DFT results

Ti4GeN2 in Cmcm was studied in r2SCAN meta-GGA, where its electrical resistivity due to phonon scattering at room temperature in the direction of highest conductivity (r²SCAN plus any spin-orbit coupling correction) equals 27.24 μΩ cm and its phonon-limited resistivity–density product at room temperature equals 243.4 μΩ cm g/cm³.
Zr2ZnC (zirconium zinc carbide) in Cmcm was studied in r2SCAN meta-GGA, where its electrical resistivity due to phonon scattering at room temperature in the direction of highest conductivity (r²SCAN plus any spin-orbit coupling correction) equals 25.63 μΩ cm.
Ti6O2N in P-31m was studied in r2SCAN meta-GGA, where its electrical resistivity due to phonon scattering at room temperature in the direction of highest conductivity (r²SCAN plus any spin-orbit coupling correction) equals 80.07 μΩ cm.
Within r2SCAN meta-GGA, Zr8O3N2 in R-3m (spin-orbit: if heavy) is found to have an electrical resistivity due to phonon scattering at room temperature in the direction of highest conductivity (r²SCAN plus any spin-orbit coupling correction) of 88.71 μΩ cm, a r2SCAN electrical resistivity anisotropy ratio (max/min, including any SOC correction) of 1.60, a r2SCAN Ziman electron-phonon resistivity at 77 K, SOC-corrected where applicable of 16.50 μΩ cm, a phonon-limited TCR at room temperature (r2SCAN, including any SOC correction) of 0.386 % per K, a Drude relaxation time at room temperature (r2SCAN, with any spin-orbit correction) of 7.8 fs and an unscreened plasma frequency (r2SCAN, spin-orbit corrected where applicable) of 2.31 eV.
Within r2SCAN meta-GGA, Zr2NiGa3 in Cm is found to have an electrical resistivity due to phonon scattering at room temperature in the direction of highest conductivity (r²SCAN plus any spin-orbit coupling correction) of 30.22 μΩ cm.
Zr4CN in I41md was studied in r2SCAN meta-GGA, where its electrical resistivity due to phonon scattering at room temperature in the direction of highest conductivity (r²SCAN plus any spin-orbit coupling correction) equals 37.48 μΩ cm.
Within r2SCAN meta-GGA, Zr2N (zirconium nitride) in P4_2/mnm is found to have an electrical resistivity due to phonon scattering at room temperature in the direction of highest conductivity (r²SCAN plus any spin-orbit coupling correction) of 15.55 μΩ cm.
Pd5CdAs in P4/mmm was studied in r2SCAN meta-GGA, where its electrical resistivity due to phonon scattering at room temperature in the direction of highest conductivity (r²SCAN plus any spin-orbit coupling correction) equals 7.79 μΩ cm.
TiNb5C6 (titanium niobium carbide) in C2/m was studied in r2SCAN meta-GGA, where its electrical resistivity due to phonon scattering at room temperature in the direction of highest conductivity (r²SCAN plus any spin-orbit coupling correction) equals 22.95 μΩ cm.
Zr2Mo2C3 (zirconium molybdenum carbide) in R-3m (spin-orbit: if heavy) was studied in r2SCAN meta-GGA, where its electrical resistivity due to phonon scattering at room temperature in the direction of highest conductivity (r²SCAN plus any spin-orbit coupling correction) equals 30.47 μΩ cm, its r2SCAN electrical resistivity anisotropy ratio (max/min, including any SOC correction) equals 1.06, its r2SCAN Ziman electron-phonon resistivity at 77 K, SOC-corrected where applicable equals 3.63 μΩ cm, its phonon-limited TCR at room temperature (r2SCAN, including any SOC correction) equals 0.425 % per K, its Drude relaxation time at room temperature (r2SCAN, with any spin-orbit correction) equals 6.4 fs and its unscreened plasma frequency (r2SCAN, spin-orbit corrected where applicable) equals 4.98 eV.
Within r2SCAN meta-GGA, Sc2N in R-3m is found to have an electrical resistivity due to phonon scattering at room temperature in the direction of highest conductivity (r²SCAN plus any spin-orbit coupling correction) of 24.07 μΩ cm.
Within r2SCAN meta-GGA, Ti3N in R-3c is found to have an electrical resistivity due to phonon scattering at room temperature in the direction of highest conductivity (r²SCAN plus any spin-orbit coupling correction) of 53.91 μΩ cm.
Within r2SCAN meta-GGA, Nb4GaC2 (niobium gallium carbide) in P6_3/mmc (spin-orbit: if heavy) is found to have an electrical resistivity due to phonon scattering at room temperature in the direction of highest conductivity (r²SCAN plus any spin-orbit coupling correction) of 14.89 μΩ cm, a r2SCAN electrical resistivity anisotropy ratio (max/min, including any SOC correction) of 7.22, a r2SCAN Ziman electron-phonon resistivity at 77 K, SOC-corrected where applicable of 2.22 μΩ cm, a phonon-limited TCR at room temperature (r2SCAN, including any SOC correction) of 0.420 % per K, a Drude relaxation time at room temperature of 18.9 fs and a r2SCAN plasma frequency of 3.52 eV.
NbSi (niobium silicide) in Cmcm was studied in r2SCAN meta-GGA, where its electrical resistivity due to phonon scattering at room temperature in the direction of highest conductivity (r²SCAN plus any spin-orbit coupling correction) equals 23.97 μΩ cm.
Within r2SCAN meta-GGA, Ti6Al2H in Fm-3m is found to have an electrical resistivity due to phonon scattering at room temperature in the direction of highest conductivity (r²SCAN plus any spin-orbit coupling correction) of 62.15 μΩ cm.
Zn2InSe4 (zinc indium selenide) in I-4 was studied in r2SCAN meta-GGA, where its electrical resistivity due to phonon scattering at room temperature in the direction of highest conductivity (r²SCAN plus any spin-orbit coupling correction) equals 56.87 μΩ cm.
Within r2SCAN meta-GGA, LaEr2Si4 in Immm is found to have an electrical resistivity due to phonon scattering at room temperature in the direction of highest conductivity (r²SCAN plus any spin-orbit coupling correction) of 18.14 μΩ cm.
Within r2SCAN meta-GGA, Sr2CuSi3 (strontium copper silicide) in Fmmm is found to have an electrical resistivity due to phonon scattering at room temperature in the direction of highest conductivity (r²SCAN plus any spin-orbit coupling correction) of 32.07 μΩ cm.
Sc2AsSe in R-3m (spin-orbit: if heavy) was studied in r2SCAN meta-GGA, where its electrical resistivity due to phonon scattering at room temperature in the direction of highest conductivity (r²SCAN plus any spin-orbit coupling correction) equals 17.68 μΩ cm, its r2SCAN electrical resistivity anisotropy ratio (max/min, including any SOC correction) equals 1.25, its r2SCAN Ziman electron-phonon resistivity at 77 K, SOC-corrected where applicable equals 2.24 μΩ cm, its phonon-limited TCR at room temperature (r2SCAN, including any SOC correction) equals 0.377 % per K, its Drude relaxation time at room temperature (r2SCAN, with any spin-orbit correction) equals 12.4 fs and its unscreened plasma frequency (r2SCAN, spin-orbit corrected where applicable) equals 4.57 eV.
Within r2SCAN meta-GGA, Nb4CuSi (niobium copper silicide) in P4/mcc is found to have an electrical resistivity due to phonon scattering at room temperature in the direction of highest conductivity (r²SCAN plus any spin-orbit coupling correction) of 45.54 μΩ cm.
Within r2SCAN meta-GGA, LaTiN2 (lanthanum titanium nitride) in R-3m (spin-orbit: if heavy) is found to have an electrical resistivity due to phonon scattering at room temperature in the direction of highest conductivity (r²SCAN plus any spin-orbit coupling correction) of 30.81 μΩ cm, a r2SCAN electrical resistivity anisotropy ratio (max/min, including any SOC correction) of 1.09, a r2SCAN Ziman electron-phonon resistivity at 77 K, SOC-corrected where applicable of 4.08 μΩ cm, a phonon-limited TCR at room temperature (r2SCAN, including any SOC correction) of 0.404 % per K, a Drude relaxation time at room temperature (r2SCAN, with any spin-orbit correction) of 5.7 fs and an unscreened plasma frequency (r2SCAN, spin-orbit corrected where applicable) of 5.20 eV.
antiperovskite InPr3N in Pm-3m was studied in r2SCAN meta-GGA, where its electrical resistivity due to phonon scattering at room temperature in the direction of highest conductivity (r²SCAN plus any spin-orbit coupling correction) equals 32.98 μΩ cm.
Zr3Tc2Pd in P-3m1 (spin-orbit: if heavy) was studied in r2SCAN meta-GGA, where its electrical resistivity due to phonon scattering at room temperature in the direction of highest conductivity (r²SCAN plus any spin-orbit coupling correction) equals 19.12 μΩ cm, its r2SCAN electrical resistivity anisotropy ratio (max/min, including any SOC correction) equals 1.11, its r2SCAN Ziman electron-phonon resistivity at 77 K, SOC-corrected where applicable equals 2.86 μΩ cm, its phonon-limited (1/ρ)(dρ/dT) at room temperature equals 0.364 % per K, its Drude relaxation time at room temperature (r2SCAN, with any spin-orbit correction) equals 17.0 fs and its unscreened plasma frequency (r2SCAN, spin-orbit corrected where applicable) equals 3.82 eV.
ScZnIn in P63mc was studied in r2SCAN meta-GGA, where its electrical resistivity due to phonon scattering at room temperature in the direction of highest conductivity (r²SCAN plus any spin-orbit coupling correction) equals 13.44 μΩ cm.
PdP4 (palladium phosphide) in P2_1/c was studied in r2SCAN meta-GGA, where its electrical resistivity due to phonon scattering at room temperature in the direction of highest conductivity (r²SCAN plus any spin-orbit coupling correction) equals 56.72 μΩ cm.
Within r2SCAN meta-GGA, ScNi2Si2 (scandium nickel silicide) in I4/mmm is found to have an electrical resistivity due to phonon scattering at room temperature in the direction of highest conductivity (r²SCAN plus any spin-orbit coupling correction) of 11.01 μΩ cm.
Within r2SCAN meta-GGA, V3B4 in Immm is found to have an electrical resistivity due to phonon scattering at room temperature in the direction of highest conductivity (r²SCAN plus any spin-orbit coupling correction) of 8.72 μΩ cm.
Within r2SCAN meta-GGA, SrCoSi (strontium cobalt silicide) in P4/nmm is found to have an electrical resistivity due to phonon scattering at room temperature in the direction of highest conductivity (r²SCAN plus any spin-orbit coupling correction) of 14.83 μΩ cm.
diniobium carbide in Pnma was studied in r2SCAN meta-GGA, where its electrical resistivity due to phonon scattering at room temperature in the direction of highest conductivity (r²SCAN plus any spin-orbit coupling correction) equals 29.26 μΩ cm.
Within r2SCAN meta-GGA, Zr3BeN (zirconium beryllium nitride) in Cmcm is found to have an electrical resistivity due to phonon scattering at room temperature in the direction of highest conductivity (r²SCAN plus any spin-orbit coupling correction) of 37.94 μΩ cm.
Within r2SCAN meta-GGA, LaRh3Ge2 in P63/mmc is found to have an electrical resistivity due to phonon scattering at room temperature in the direction of highest conductivity (r²SCAN plus any spin-orbit coupling correction) of 25.55 μΩ cm.
Within r2SCAN meta-GGA, ZrMoAl intermetallic in Amm2 is found to have an electrical resistivity due to phonon scattering at room temperature in the direction of highest conductivity (r²SCAN plus any spin-orbit coupling correction) of 105.68 μΩ cm.